{"formula": "triclinic Sn2S3Te", "sg": "P1", "xc": "rVV10", "density of states within about 0.4 eV of the Fermi level [states/eV per atom]": 0.237}
{"formula": "tetragonal Ga2CuTe4", "sg": "I-42m", "xc": "hybrid DFT (HSE06)", "density of states within about 0.4 eV of the Fermi level [states/eV per atom]": 0.375}
{"formula": "TiNb2TaC4", "sg": "P4/mmm", "xc": "HSEsol", "density of states within about 0.4 eV of the Fermi level [states/eV per atom]": 0.300}
{"formula": "monoclinic W3TaS4Se4", "sg": "Cm", "xc": "HSE06+D3(BJ)", "density of states within about 0.4 eV of the Fermi level [states/eV per atom]": 0.188}
{"formula": "tetragonal AuInBaGe2", "sg": "I4mm", "case": "Sn substituting for Ge (Sn(Ge)), 1 in every 10 substituted", "xc": "DFT-PBEsol", "density of states within about 0.4 eV of the Fermi level [states/eV per atom]": 0.359}
{"formula": "tetragonal Pd2TiZr", "sg": "P4/mmm", "xc": "MS-PBEl", "density of states within about 0.4 eV of the Fermi level [states/eV per atom]": 0.937}
{"formula": "α-SnO", "sg": "P4/nmm", "case": "Si substituting for Sn, 1 in 16", "xc": "r2SCAN+rVV10", "density of states within about 0.4 eV of the Fermi level [states/eV per atom]": 0.069}
{"formula": "hexagonal Ti4C3Ge", "sg": "P63/mmc", "case": "In substituting for Ge (In(Ge)), 25% In substitution", "xc": "DFT (LDA)", "density of states within about 0.4 eV of the Fermi level [states/eV per atom]": 0.291}